DFT results

| Crystal | Space group | Case | Functional | Result |
|---|---|---|---|---|
| VSbO$_5$ | C2/c, no. 15 | 300 K | r2SCAN | κ$_L$ along a in a single 100 nm grain 4.0 W/(m·K); b-axis κ$_{ph}$ within one 100 nm crystallite 3.2 W/(m·K); κ$_L$ ∥ c (within one 100 nm grain) 5.0 W/(m·K) |
| GaAsO4 | C2221 | at 300 K | r2SCAN | κ$_L$ along a in a single 100 nm grain 3.6 W/(m·K); b-axis κ$_{ph}$ within one 100 nm crystallite 3.7 W/(m·K); κ$_L$ ∥ c (within one 100 nm grain) 6.2 W/(m·K) |
| MnFeP$_4$O$_{12}$ (manganese iron cyclotetraphosphate) | C2/c, no. 15 | 300 K | r²SCAN+U | κ$_L$ along a in a single 100 nm grain 1.1 W/(m·K) |
| NaHF2 | R-3m | at 300 K | r2SCAN | κ$_L$ along a in a single 100 nm grain 6.2 W/(m·K); b-axis κ$_{ph}$ within one 100 nm crystallite 6.2 W/(m·K); κ$_L$ ∥ c (within one 100 nm grain) 4.5 W/(m·K) |
| LiHSeO$_3$ (lithium hydrogen selenite) | P2$_1$2$_1$2$_1$, no. 19 | 300 K | r2SCAN | κ$_L$ along a in a single 100 nm grain 1.4 W/(m·K); b-axis κ$_{ph}$ within one 100 nm crystallite 1.9 W/(m·K); κ$_L$ ∥ c (within one 100 nm grain) 1.3 W/(m·K) |
| BaBAsO$_5$ | P3$_1$21, no. 152 | 300 K | r2SCAN | κ$_L$ along a in a single 100 nm grain 0.86 W/(m·K); b-axis κ$_{ph}$ within one 100 nm crystallite 0.86 W/(m·K); κ$_L$ ∥ c (within one 100 nm grain) 3.4 W/(m·K) |
| LiLa(CO$_3$)$_2$ | C2/c, no. 15 | 300 K | r2SCAN | κ$_L$ along a in a single 100 nm grain 2.6 W/(m·K); κ$_L$ ∥ c (within one 100 nm grain) 1.9 W/(m·K) |
| K$_3$Tb(PO$_4$)$_2$ | P2$_1$/m, no. 11 | 300 K | r2SCAN | b-axis κ$_{ph}$ within one 100 nm crystallite 1.6 W/(m·K) |